Calculated properties

Calculations on orthorhombic HfCrB4 (space group Cmmm) with r2SCAN yield a volume of 8.9 Å³ per atom.
Calculations on NbVB (space group I4/mmm) with r2SCAN yield a mean Bader basin volume (Nb) of 13.7 Å³, a mean Bader basin volume (V) of 10.1 Å³ and a mean Bader basin volume (B) of 12.4 Å³.
With r2SCAN, we obtain for monoclinic ZrTiPd2Sn2 (space group Pm) an elastic constant (C11) of 210 GPa, an elastic constant (C12) of 78.9 GPa, an elastic constant (C13) of 99.2 GPa, an elastic constant (C22) of 211 GPa, an elastic constant (C23) of 98.5 GPa and an elastic constant (C33) of 191 GPa.
With r2SCAN shifted to the HSE06 gap, we obtain for Tm6UO12 (space group R-3) a refractive index at 589 nm (across c) of 2.01 and a refractive index at 589 nm (along c) of 1.96.
With r2SCAN+rVV10, we obtain for Tl2CuI3 (space group Pnnm) a mean Bader charge (Tl) of 0.59 e, a mean Bader charge (Cu) of 0.34 e and a mean Bader charge (I) of -0.51 e.
With r2SCAN, we obtain for tetragonal Fe6AlGe (space group P4/mmm) an interband ε2 (3 eV) of 15 and an interband ε2 (5 eV) of 7.2.
Calculations on monoclinic RbNaOsCl6 (space group C2) with r2SCAN+rVV10 shifted to the HSE06 gap yield a refractive index at 589 nm (at 25° from a) of 1.85, a refractive index at 589 nm (along b) of 1.90 and a refractive index at 589 nm (at 26° from c) of 1.93.
Calculations on monoclinic Cu2TeS3 (space group Cc) with r2SCAN yield an energy above hull of 57 meV/atom, a cohesive energy of 3.29 eV/atom, a density of 4.82 g/cm³ and a formation energy with spin-orbit coupling of -0.133 eV/atom.
With r2SCAN+rVV10, we obtain for Na3Ba2PaSe6 (space group C2/m) an energy above hull of 23 meV/atom, a cohesive energy of 4.37 eV/atom, a density of 4.91 g/cm³ and a formation energy with spin-orbit coupling of -1.800 eV/atom.
With r2SCAN, we obtain for tetragonal BaPbCd2F8 (space group I-4m2) an electron density of states mass of 3.0 m_e, an effective density of conduction states at 300 K of 1.3e+20 per cm³, a distance to the next conduction band of 1.48 eV, a hole mass of 2.5 m_e, a hole density of states mass of 5.1 m_e and an effective density of valence states at 300 K of 2.9e+20 per cm³.
Calculations on TiCrRhZn (space group F-43m) with r2SCAN yield a mean Bader charge (Ti) of 1.30 e, a mean Bader charge (Cr) of 0.35 e, a mean Bader charge (Rh) of -1.51 e and a mean Bader charge (Zn) of -0.14 e.
Calculations on orthorhombic CsYBeSe3 (space group Cmcm) with r2SCAN+rVV10 yield a distance to the next valence band of 0.01 eV.
Calculations on orthorhombic Sc8Mg (space group Fmmm) with r2SCAN yield a bulk modulus of 54 GPa.
Calculations on orthorhombic La2MgN (space group Imma) with r2SCAN+rVV10 yield an energy of formation of -0.76 eV per atom.
Calculations on Nb2V2Mo3 (space group C2/m) with r2SCAN yield a mean Bader charge (Nb) of 0.26 e, a mean Bader charge (V) of 0.52 e and a mean Bader charge (Mo) of -0.52 e.
With r2SCAN, we obtain for tetragonal Y2NiIr3Si4 (space group P-4m2) a theoretical band gap of 0.00 eV.